- a-Ga-Zn-O (cation ratio Ga:Zn = 5:1), H atom (neighbours Ga at 1.57 Å (which has 4 O); nearest O at 2.45 and 2.49 Å) at an O vacancy with one H 2.9 Å away (charge 0; as H on metal; the missing O was bonded to 3 Ga; the metals nearest to the vacant site are Ga at 1.7 Å, Ga at 1.8 Å, Ga at 2.2 Å, Ga at 3.4 Å and Ga at 3.4 Å): r2SCAN (remark: not checked against measurements; a learned potential made the glass; this form is never the stable one in HSE06) ¹H isotropic hyperfine parameter a 14.8 MHz, principal hyperfine parameter A_ii of ¹H (smallest in magnitude) 13.7 MHz, ¹H A-tensor principal value (middle by absolute value) 13.8 MHz, principal ¹H hyperfine coupling constant of greatest magnitude 17.0 MHz
- Ge(111), with one H on each top Ge atom, etch step (*Ge)3Ge(OH) + H2O(g) + H2O(g) → (*Ge)2Ge(OH)2 + *GeH + H2O(g) (H2O breaking the Ge-Ge back bond, with a second H2O as the proton's relay), 1.25 nm² cell: RPBE//r²SCAN+rVV10 (remark: r2SCAN+rVV10 missed its lab check on barriers) ΔE‡ relative to the adsorbed reactants 3.10 eV, relative TS energy (separated reactants = 0) 2.78 eV, reverse activation energy relative to the adsorbed products 1.60 eV
- defect complex of C_O and H near the interface of amorphous HfO2 on amorphous InGa3Zn2O8, 6.8 Å into the a-InGa3Zn2O8 from interface 2: HISS (remark: one site in one model; includes a wider rearrangement of the stack; an unsure charge correction; its depth differs with its charge; not checked against measurements) detachment energy of hydrogen as a free atom, with the charge state staying at +4 2.20 eV
- clean AlN(11-20), reaction AlCl3(g) → AlCl2* + Cl* (dissociative adsorption; AlCl2 goes to the N atom and Cl to the Al atom) at two bonded surface atoms (bare Al and bare N), 1.07 nm² cell: r²SCAN+rVV10 zero-point vibrational energy (ZPVE) correction to the barrier from the adsorbed state -0.03 eV, ΔE_ZPE of the TS, referenced to infinitely separated reactants 0.01 eV, ZPE contribution to the adsorption energy of the intact reactant 0.05 eV, zero-point-energy change from the separated reactants to the product 0.01 eV
- bilayer of GaSe-type GaInS2 (S-In-Ga-S from the bottom) on GaSe in AbbA CaaC stacking, stacking order: bottom → top, anions: uppercase, in-plane lattices: strained to match: rev-vdW-DF2 (remark: not checked against measurements) valence band maximum with respect to the top-surface vacuum level -5.649 eV, energy of the conduction band bottom with the top-side vacuum level set to zero -4.604 eV
- amorphous SiO2 with 4.1 OH per nm², etch step (*O)3SiF + HF(g) + iPrOH(g) → (*O)2SiF2 + *OH + CH3(CH(CH3)(OH))(g) (HF breaking the Si-O back bond, with iPrOH as the proton's relay), at the Si that starts bonded to F at 1.58, O at 1.60, O at 1.61 and O at 1.63 Å, whose 1.61 Å bond breaks, 1.45 nm² cell: HSE06-D3(BJ)//r²SCAN+rVV10 (remark: not checked against measurements; one patch of a glass that a learned potential made; one site of one small amorphous model; the reference surface relaxed to a lower form; the surface is metastable, as it has a lower form) energy change on co-adsorbing the two unreacted molecules (negative means bound) -1.47 eV
- Na-doped ZnO in the planar-constrained layered hexagonal phase (4.17% cation substitution, compensating vacancies at 2.08% of O sites), stress-free, Zn46Na2O47 SQS supercell, one configuration: r²SCAN+rVV10 (remark: not checked against measurements) lattice constant a 3.432 Å, cell parameter c 4.428 Å
- In vacancy near the interface of Al2O3 on In-terminated InP(001), depth 3.5 Å into InP from interface 1 (top cation-terminated InP(001)/Al2O3 interface), bonded to 4 P: r2SCAN (remark: one site in one model; shallow levels aren't counted; the defect moves or rebonds away from this site) q (E_VBM ≤ E_F ≤ E_CBM, InP) 1 e